Crystal & System & Method & Remark & ΔE(IM3, adduct) relative to separated reactants [kJ mol⁻¹] & TS4 electronic energy relative to infinitely separated reactants (Si-O bond scission) [kJ mol⁻¹] & Relative electronic energy of the product complex (separated reactants set to zero) [kJ mol⁻¹] \\
\hline
aqueous cleavage of the Si-O bond of Si(OSi(OH)3)2F-OSi(OH)3 (a cluster model of SiO2) by water & +3 explicit H2O, pure H2O, associative & ωB97M-V/SMD//B3LYP-D4 & this method missed its lab check & -13.2 & -12.6 & -44.1 \\